Computed values

r²SCAN run on Ca2Ir3Ga5 (Ibam) finished: ⟨V_Bader⟩(Ca) = 13.1 Å^3, ⟨V_Bader⟩(Ir) = 24.5 Å^3, ⟨V_Bader⟩(Ga) = 16.1 Å^3